* VFe2B4(001) surface in #71, outermost layer Fe, subsurface B: r²SCAN displacement of surface iron atoms away from the middle of the slab -0.07 Å
* LaRh2Ge2 in I4/mmm, (103) surface, ending in Rh over Ge: r²SCAN displacement of surface rhodium atoms away from the middle of the slab -0.45 Å
* huanzalaite (magnesium tungstate), (010) surface, outermost layer 2 O, subsurface Mg: r²SCAN displacement of surface oxygen atoms away from the middle of the slab 0.03 Å
* TmAuIn(10-10) surface in #189, outermost layer half a plane of TmAuIn, subsurface In: r²SCAN displacement of surface thulium atoms away from the middle of the slab -0.32 Å, displacement of surface indium atoms away from the middle of the slab 0.45 Å, displacement of surface gold atoms away from the middle of the slab -0.21 Å